formula  case  method  remark  result
amorphous mixed oxide of indium, gallium and zinc in the atomic proportions 1:4:1  O vacancy holding one H (charge 0; as H on metal; the missing O was bonded to 3 Ga and 1 Zn; nearest metals Ga at 1.7 Å, Ga at 1.9 Å, Ga at 2.5 Å, Zn at 2.7 Å and Ga at 3.6 Å)  LAK on r2SCAN geometries  not checked against measurements; a learned potential made the glass; it may ionize in a larger cell; this form is never the stable one in HSE06  standard deviation of the complete electron paramagnetic resonance line shape from hyperfine coupling to indium, gallium and hydrogen nuclei 676.5 mT; square root of the second central moment of the full EPR spectrum due to In, Ga and H hyperfine interactions without the nucleus contributing most 23.6 mT; spin participation ratio (as a fraction of a cell of about 170 atoms) 0.032
amorphous mixed oxide of indium, gallium and zinc in the atomic proportions 2:3:1  O vacancy with one H 3.0 Å away (charge 0; as H on metal; the missing O was bonded to 2 In, 1 Ga and 1 Zn; the metals nearest to the vacant site are In at 1.9 Å, In at 2.0 Å, In at 2.6 Å, In at 2.9 Å and In at 3.4 Å)  HSE06 on r2SCAN geometries  not checked against measurements; a learned potential made the glass; the structure isn't a minimum in HSE06; this form is never the stable one in HSE06  standard deviation of the complete electron paramagnetic resonance line shape from hyperfine coupling to indium, gallium and hydrogen nuclei 230.2 mT; square root of the second central moment of the full EPR spectrum due to In, Ga and H hyperfine interactions without the nucleus contributing most 98.0 mT; spin participation ratio (as a fraction of a cell of about 170 atoms) 0.048
amorphous mixed oxide of indium, gallium and zinc in the atomic proportions 1:1:4  O vacancy with one H 2.2 Å away (charge 0; as H on metal; the missing O was bonded to 4 Zn; the metals nearest to the vacant site are Zn at 1.5 Å, Zn at 2.3 Å, Zn at 2.9 Å, Zn at 3.1 Å and Zn at 3.2 Å)  LAK on r2SCAN geometries  not checked against measurements; a learned potential made the glass; it may ionize in a larger cell; this form is never the stable one in HSE06  standard deviation of the complete electron paramagnetic resonance line shape from hyperfine coupling to indium, gallium and hydrogen nuclei 5.4 mT; square root of the second central moment of the full EPR spectrum due to In, Ga and H hyperfine interactions without the nucleus contributing most 4.6 mT; spin participation ratio (as a fraction of a cell of about 160 atoms) 0.048
amorphous In-Ga-Zn oxide (In:Ga:Zn = 4:1:1)  O vacancy with one H 3.5 Å away (charge 0; as H on metal; the missing O was bonded to 2 In, 1 Ga and 1 Zn; the metals nearest to the vacant site are Zn at 1.9 Å, In at 1.9 Å, Zn at 2.7 Å, In at 2.7 Å and In at 3.5 Å)  r2SCAN  not checked against measurements; a learned potential made the glass; it may ionize in a larger cell; this form is never the stable one in HSE06  standard deviation of the complete electron paramagnetic resonance line shape from hyperfine coupling to indium, gallium and hydrogen nuclei 155.1 mT; square root of the second central moment of the full EPR spectrum due to In, Ga and H hyperfine interactions without the nucleus contributing most 15.8 mT; spin participation ratio (as a fraction of a cell of about 170 atoms) 0.060